Simulation summary

Crystal  Symmetry  Functional  Calculated energy band gap [eV]
SrMg2As2  P-3m1, #164  GW (G₀W₀@PBE)  1.94